## low-density a-InGaZnO4 model with ρ = 5.24 g·cm⁻³, O atom (bonded to 2 In and 1 Zn; 3.39 Å from the defect) at interstitial H (charge -1; as H on metal; nearest metals In at 1.8 Å, In at 1.9 Å, Zn at 2.8 Å, Zn at 3.0 Å and Zn at 3.3 Å)
LAK on r²SCAN geometries results
remark: such values missed their lab check; a learned potential made the glass; usually not the lowest form at this charge; includes a lasting rearrangement of the glass
C_Q (e²qQ/h) of ¹⁷O: 4.44 MHz

## substitutional Mg at the Co site 0.1 Å below the Co/Si-terminated CoSi(100) surface, off-site relaxation of Mg
BEEF-vdW on rescaled rev-vdW-DF2 geometries results
remark: the same calculation in rev-vdW-DF2 missed its lab check on pure metals
energy change on moving the impurity to this site from an equivalent site 4.3 Å below the surface: -1.96 eV

## atomic Br adsorbed on Si-terminated ZrSi2(021) (axes c < a < b)
r²SCAN+rVV10//rev-vdW-DF2 results
remark: the same calculation in rev-vdW-DF2 missed its lab check on binding energies
adsorption Gibbs free energy ΔG_ads(T, p) at T = 200 °C and p = 10 Pa, harmonic approximation: -2.60 eV
adsorption Gibbs free energy ΔG_ads(T, p) at T = 300 °C and p = 10 Pa, harmonic approximation: -2.39 eV
adsorption Gibbs free energy ΔG_ads(T, p) at T = 400 °C and p = 10 Pa, harmonic approximation: -2.19 eV

## chlorinated monoclinic HfO2(-111) surface at a Cl coverage of 9.2 nm⁻², reaction Hf(NMe2)4* → Hf vacancy + Hf(NMe2)4(g) at a top Hf atom (originally bonded to 4 O and 3 Cl), 1.31 nm² supercell
HSE06-D3(BJ)//r²SCAN+rVV10 results
remark: not checked against measurements; a state may be metastable; includes the strain of a crowded layer; may include a rearrangement of the surface
ΔE_des of the etch product: 1.21 eV

## beta-Ga2O3 in #12, chromium incorporated on the gallium sublattice (Cr_Ga), lowest-energy structure taken separately for each charge
HSE06 results
remark: the supercell may bias an open shell's anisotropy; not checked against measurements
algebraically smallest eigenvalue of P_ij, the elastic dipole tensor, in the +1 charge state with E_F at the valence-band edge (positive if the crystal expands): -3.4 eV
intermediate principal component of the defect elastic dipole in charge state +1, Fermi energy at the valence-band maximum, positive for a defect that expands the host: -2.5 eV
highest principal component of the elastic dipole tensor, P_max (charge state +1, Fermi level at the valence band maximum, positive for expansion of the host): -1.8 eV

## bare C54-TiSi2(001), C atom (in C5H5Co; bonded to H, 2 C and Co; one of 5 alike) of reacted CoCp(CO)2 (split into C5H5Co (on Si and Ti), CO (on Ti) and CO (on Si and Ti)), coverage 0.64 per nm²
r²SCAN ΔSCF on r²SCAN+rVV10 geometries results
remark: its lab check passed, but had no case like this; the thin slab distorts; the surface is metastable, as it has a lower form; other products may be lower
C 1s core-level binding energy relative to E_F (calibrated against one experimental peak): 284.45 eV

## amorphous In-Zn-O with In:Zn = 1:3, In atom (with a share of the trapped electrons; neighbours O at 2.07, 2.12, 2.15 and 2.21 Å; nearest metal Zn at 2.84 Å; 2.03 Å from the defect) at an O vacancy (charge 0; the missing O was bonded to 2 In and 2 Zn; nearest metals Zn at 1.6 Å, In at 2.0 Å, Zn at 2.2 Å, In at 2.6 Å and Zn at 2.7 Å)
r²SCAN ΔSCF results
remark: not checked against measurements; a learned potential made the glass; it may ionize in a larger cell
In 3d XPS binding energy shift vs. the mean over In atoms in the defect-free film: -0.35 eV

## hafnium zirconium oxide HfZrO4 in #7, hydrogen–yttrium defect pair (H_i–Y_Zr), polar orthorhombic phase, Hf and Zr in alternate (001) planes, charge 0, C1 symmetry, local vibrational mode: the highest of 3, mainly a stretch of O-H
PBEsol at r²SCAN's lattice results
harmonic frequency: 3372 cm⁻¹

## substitutional nitrogen impurity (N_O) in an amorphous oxide of In and Ga in the atomic ratio 3:1
HISS results
remark: a learned potential made the glass; not checked against measurements, and a related check on crystals missed; the sites that gave a value needn't be typical
site-to-site spread (1σ) in the reaction energy of filling V_O from ½N2 (empty q = 0, filled q = -1, E_F at the CBM): 0.50 eV

## Ru(chd) adsorbed on Ru(0001), chd: 1,3-cyclohexadiene
r²SCAN+rVV10//rev-vdW-DF2 results
remark: the same calculation in rev-vdW-DF2 missed its lab check
formation energy relative to Ru(s), CH4(g) and H2(g): 6.12 eV

## the gas-phase reaction SnMe3Cl → SnMe2Cl + Me
PBE0-D3(BJ) results
bond dissociation enthalpy at 298 K: 281.3 kJ/mol
reaction entropy ΔS_r (298 K, 1 bar): 164 J/(mol K)

## β-Si3N4 in #176, vacancy on the silicon sublattice (V_Si), spin state with total moment 0 μB for defect charge -2 and 1 μB for defect charge -3
DD-r²SCAN results
remark: a lower electronic state was found; such values missed their lab check
E(q = -2, R_eq of q = -3) − E(q = -2, R_eq of q = -2): 2.37 eV
E(q = -3, R_eq of q = -2) − E(q = -3, R_eq of q = -3): 3.44 eV

## the reaction cyclo[C(CCH)CCHCHCH]* → cyclo[C(CC)CCHCHCH]* + H* on Al/Ni-terminated NiAl(110)
harmonic transition-state theory on rev-vdW-DF2 results
remark: this method missed its lab check on barriers
lg(k_fwd/s⁻¹) at 200 °C: 3.5
lg(k_fwd/s⁻¹) at 300 °C: 5.2
lg(k_fwd/s⁻¹) at 400 °C: 6.4
log10 of the reverse rate constant in s⁻¹ at 300 °C, per site at unit coverages: 6.3

## 9R Li
r²SCAN results
remark: not checked against measurements
(ρ₀λ)_a, constant mean free path: 9.86 ×10⁻¹⁶ Ω m²
resistivity–mean free path product for transport along c, constant-λ approximation: 9.69 ×10⁻¹⁶ Ω m²
direction-averaged ρ₀λ product (constant mean free path approximation): 9.80 ×10⁻¹⁶ Ω m²

## α-cristobalite SiO2(101) bearing 4.9 single silanols per nm², after substitution of 0.6 OH per nm² by F, reaction OH(surface) + 1/2 F2(g) → F(surface) + 1/2 O2(g) + 1/2 H2(g), 1.63 nm² supercell
RPBE//r²SCAN+rVV10 results
remark: not checked against measurements
average ΔE of reaction over the coverage range from zero to the present coverage: -0.78 eV

## the reactant complex of the gas-phase abstraction MoCl4 + SiH3 → MoCl3 + SiH3Cl, quartet
PBE0-D3(BJ)//ωB97X-D3(BJ) results
remark: not checked against measurements
ΔH_298 with respect to the isolated reactants: -60.0 kJ/mol

## Ge(100)-(2×1), with one H on each dimer atom, etch step (*Ge)2(*GeH)GeH + H2O(g) + H2O(g) → (*Ge)2(*GeH)Ge(OH) + H2(g) + H2O(g) (H2O replacing H, with a second H2O as the proton's relay), 1.28 nm² cell
HSE06-D3(BJ)//r²SCAN+rVV10 results
remark: not checked against measurements
E_coads (both molecules before reaction, negative when bound): -0.60 eV
reaction energy from separated reactants to separated products: 0.12 eV
energy change on forming the adsorbed products from the separated reactants: -0.44 eV
combined desorption energy of the two volatile products: 0.56 eV

## amorphous In-Zn-O with In:Zn = 5:1, In atom (bonded to 5 O; 2.97 Å from the defect) at an O vacancy holding two H (charge 0; as two H on metals; the missing O was bonded to 4 In and 1 Zn; nearest metals Zn at 1.7 Å, In at 2.4 Å, In at 2.6 Å, In at 2.7 Å and In at 2.7 Å)
LAK on r²SCAN geometries results
remark: such values missed their lab check, which had only other elements; a learned potential made the glass
¹¹⁵In C_Q: -273 MHz

## an extra Cu atom in amorphous CaMgSi2O6, charge 0, mean over cells
r²SCAN results
remark: a learned potential made the glass
q_Bader(Cu) at the starting point of migration: 0.07 e
total magnetic moment in the initial state of migration: 1 Bohr magnetons
first-neighbor distance of Cu at the starting point of the migration path: 1.96 angstrom
glass strain energy at the initial minimum of the migration path: 0.99 eV

## gas-phase reaction HfCp2Cl2 + cyclo[NHSiH2NHSiH2] → Hf(cyclo[NSiH2NHSiH2])Cp2Cl + HCl, second reactant: a molecular model of a silazane ring of two Si; surface modeled: silicon nitride
r²SCAN-D4//ωB97X-D3(BJ) results
remark: not checked against measurements; a structure keeps a stray imaginary mode
298 K reaction enthalpy: 68.0 kJ/mol

## the reaction Al(CH3CH(CH2)CH3)2(Me-amd)* → Al(CH3CH(CH2)CH3)(Me-amd)* + CH3CH(CH2)CH3* on Al/Ir-terminated IrAl(110), Me-amd: N,N'-dimethylacetamidinate
harmonic transition-state theory on optB88-vdW//rev-vdW-DF2 results
remark: the same calculation in rev-vdW-DF2 missed its lab check on barriers
lg(k_fwd/s⁻¹) at 200 °C: 10.2
lg(k_fwd/s⁻¹) at 300 °C: 10.8
lg(k_fwd/s⁻¹) at 400 °C: 11.1
log10 of the reverse rate constant in s⁻¹ at 300 °C, per site at unit coverages: 3.9
log10 of the reactive sticking coefficient at 300 °C: 0.0

## 4H-SiC, hydrogen–boron defect pair (H_i–B_C), 4H polytype, charge -1, spin 1/2, on the quasi-cubic site of C, about Cs symmetry, nucleus: Si with 1 H at 1.68 Å, 3 C at 1.87 to 1.90 Å and 1 B at 1.98 Å, 1.68 Å from the atom with the most spin
HSE06 results
remark: this charge is never the stable one
N↑ − N↓ in the atom's Voronoi cell: 0.053 electrons
s-projected spin magnetization within the atom's PAW sphere: 0.005 electrons
spin-up minus spin-down p occupation in the atom's PAW sphere: 0.013 electrons
integrated d spin density inside the atomic PAW sphere: 0.015 electrons

## gallium arsenide GaAs, molybdenum incorporated on the gallium sublattice (Mo_Ga), defect density 1e20 cm-3, +1 charge state, 2 unpaired spins, electron-phonon scattering not included
HSE06 (partly with r²SCAN force constants) + T-matrix and Boltzmann transport results
remark: the same calculation in r2SCAN missed its lab check on dopants that give free carriers; the defect's scattering is probably a little low; leaves out scattering by the defect's spin or reorientation; from a small supercell, whose images affect the defect strongly
average rate of phonon scattering by defects at 0.5 THz: 0.021 ns⁻¹
average rate of phonon scattering by defects at 1 THz: 0.41 ns⁻¹
average rate of phonon scattering by defects at 1.5 THz: 3.0 ns⁻¹
average rate of phonon scattering by defects at 2 THz: 26 ns⁻¹
average rate of phonon scattering by defects at 3 THz: 33 ns⁻¹
average rate of phonon scattering by defects at 4 THz: 6.4 ns⁻¹

## wurtzite AlN with 8.33% Zn and 8.33% Ge on the cation sublattice, fully relaxed, single Al40Zn4Ge4N48 SQS
r²SCAN results
ε_⊥^S (static, E ⊥ c): 8.22
c-axis static dielectric constant, strain-clamped: 9.64